Ca<sub>3</sub>Pb (Pm-3m, cubic) by r²SCAN -> elastic constant (C11) 63.1 GPa, elastic constant (C12) 12.8 GPa, elastic constant (C44) 31.5 GPa
Na6CdCl8 (Fm-3m) by r²SCAN -> electrons per atom (filled shells, Cd 4d) 10, band centre from the valence band top (filled shells, Cd 4d) -6.20 eV, electrons per atom (filled shells, Cl 3p) 5.7, band centre from the valence band top (filled shells, Cl 3p) -1.05 eV
ordered PtSe<sub>0.25</sub>S<sub>0.75</sub> (P-4m2, tetragonal) by r²SCAN -> electron mass (in the ab plane) 1.0 m_e, electron mass (along c) 0.86 m_e
Al<sub>4</sub>Ga<sub>4</sub>Mg<sub>3</sub> (Immm, orthorhombic) by r²SCAN -> reflectance (450 nm) 76 %, reflectance (550 nm) 72 %, reflectance (633 nm) 67 %, reflectance (650 nm) 67 %
NaYP4O12 (P21/c) by r²SCAN -> distance to the next valence band 0.00 eV
Ca3U2PuN6 (C2/m) by HSE -> calculated gap of one spin 2.66 eV
Cl<sub>4</sub>CsHgRb (P2<sub>1</sub>/m, monoclinic) by r²SCAN+rVV10 shifted to the HSE06 gap -> onset of direct absorption at 1 per μm 4.13 eV, calculated onset above band gap 0.03 eV, onset of direct absorption at 10 per μm 4.63 eV, direct absorption at 589 nm 0.00 per μm, efficiency of an ideal solar cell 0.5 μm thick by direct absorption 0.0 %
BaFrS<sub>4</sub>Sb (P2<sub>1</sub>/m, monoclinic) by r²SCAN+rVV10 -> hole mass (along b) 0.34 m_e, hole mass (along c) 10 m_e
Nb<sub>13</sub>W<sub>3</sub> (Amm2, orthorhombic) by r²SCAN -> interband ε2 (3 eV) 20, interband ε2 (5 eV) 25
CaGa<sub>4</sub>Pt<sub>2</sub>Sr (Amm2, orthorhombic) by r²SCAN -> plasma frequency 4.43 eV, rms Fermi velocity 6.28 ×10⁵ m/s, resistivity times mean free path 16.5 ×10⁻¹⁶ Ω m², lowest plasma frequency 3.68 eV, highest plasma frequency 5.16 eV, resistivity times mean free path along best axis 12.4 ×10⁻¹⁶ Ω m²
CoMn<sub>3</sub>O<sub>16</sub>P<sub>4</sub> (Pm, monoclinic) by r²SCAN+U -> electron effective mass 4.40 m_e
NaAu2PSe4 (I222) by HSE -> calculated least direct gap 1.62 eV, calculated band gap with spin-orbit coupling 1.58 eV, calculated least direct gap with spin-orbit coupling 1.58 eV